Task: estimate the r²SCAN on HSE06 geometries result for a substitutional aluminum impurity at the hafnium site in monoclinic hafnia (charge +1, spin 1, about C1 symmetry, nucleus: O with 3 Hf at 2.14 to 2.20 Å, 2.6 Å from the atom with the most spin) (remark: a lower, rearranged state exists; in a test radical the isotropic part was over 25% off the all-electron value).
Answer: isotropic ¹⁷O hyperfine coupling a -43.4 MHz and axial ¹⁷O hyperfine coupling b (A∥ = a + 2b) -52.7 MHz

Task: estimate the DD-PBE0 on HSE06 geometries result for P on O's site in alpha-quartz SiO2 (space group P3221) (charge +1, spin 1, about C1 symmetry, nucleus: O with 2 Si at 1.60 to 1.63 Å, 3.02 Å from the atom with the most spin) (remark: the ground state is unsure).
Answer: isotropic ¹⁷O hyperfine coupling a -11.3 MHz, axial ¹⁷O hyperfine coupling b (A∥ = a + 2b) -2.59 MHz, quadrupole coupling eQVzz/h of ¹⁷O -5.01 MHz and net spin on the atom (in its Voronoi cell) 0.035 electrons